{"formula": "CuY4Zn", "sg": "P4/mmm", "case": "on the lattice of Y4AgZn", "xc": "r2SCAN", "mean distance to the nearest neighbour [Å]": 3.059, "mean distance from the Cu site to its 8 nearest neighbours [Å]": 3.041}